r2SCAN with a full core hole run on amorphous In-Ga-Zn-O (In:Ga:Zn = 3:1:2), O atom (neighbours Zn at 2.02 Å (which has 4 O), Zn at 2.02 Å (4 O), In at 2.08 Å (5 O), In at 2.10 Å (5 O); 2.67 Å from the defect) at an O vacancy (charge +2; the missing O was bonded to 4 In; nearest metals In at 2.0 Å, In at 2.3 Å, In at 2.4 Å, In at 2.4 Å and Ga at 3.3 Å), spectral broadening 1 eV, measured ZnO peak used as the energy calibration standard (remark: such values missed their lab check; a learned potential made the glass; includes a lasting rearrangement of the glass) finished: energy position of peak 5 of 5 in the O K-edge X-ray absorption near-edge structure = 542.1 eV
LAK with a full core hole on r2SCAN geometries run on amorphous In-Ga-Zn-O (In:Ga:Zn = 1:3:6), O atom (neighbours Zn at 1.96 Å (which has 4 O), Zn at 1.97 Å (4 O), Ga at 2.01 Å (5 O), In at 2.13 Å (5 O)), pristine, quenched model 5, 1 eV broadening, energies calibrated against the measured ZnO peak (remark: such values missed their lab check; a learned potential made the glass) finished: energy position of peak 5 of 5 in the O K-edge X-ray absorption near-edge structure = 546.5 eV
LAK with a full core hole on r2SCAN geometries run on a-InZnO (In:Zn = 1:2), O atom (neighbours In at 2.04 Å (which has 5 O), In at 2.10 Å (6 O), In at 2.20 Å (5 O), Zn at 2.40 Å (5 O)), pristine, quenched model 4, 1 eV broadening, energies calibrated against the measured ZnO peak (remark: such values missed their lab check; a learned potential made the glass) finished: energy position of peak 5 of 5 in the O K-edge X-ray absorption near-edge structure = 545.1 eV
r2SCAN with a full core hole run on amorphous In-Ga-Zn oxide (In:Ga:Zn = 1:4:1), O atom (neighbours Ga at 1.83 Å (which has 4 O), Ga at 1.88 Å (5 O), In at 2.14 Å (5 O)), defect-free, quenched sample 2, 1 eV broadening, energy scale calibrated to ZnO's measured peak (remark: such values missed their lab check; a learned potential made the glass) finished: energy position of peak 5 of 5 in the O K-edge X-ray absorption near-edge structure = 545.0 eV
r2SCAN with half a core hole run on amorphous In-Ga-Zn-O (In:Ga:Zn = 2:1:1), O atom (neighbours Ga at 1.85 Å (which has 3 O), Zn at 1.93 Å (5 O), In at 2.07 Å (5 O); 2.33 Å from the defect) at an O vacancy (charge 0; the missing O was bonded to 1 In and 2 Ga; nearest metals Ga at 1.1 Å, Ga at 1.7 Å, In at 2.6 Å, In at 3.0 Å and Zn at 3.3 Å), spectral broadening 1 eV, measured ZnO peak used as the energy calibration standard (remark: such values missed their lab check; a learned potential made the glass) finished: energy position of peak 5 of 5 in the O K-edge X-ray absorption near-edge structure = 542.7 eV
LAK with a full core hole on r2SCAN geometries run on a-InGaO (In:Ga = 1:5), O atom (neighbours Ga at 1.84 Å (which has 4 O), Ga at 1.85 Å (5 O), In at 2.24 Å (5 O)), pristine, quenched model 3, 1 eV broadening, energies calibrated against the measured ZnO peak (remark: such values missed their lab check; a learned potential made the glass) finished: energy position of peak 5 of 5 in the O K-edge X-ray absorption near-edge structure = 544.6 eV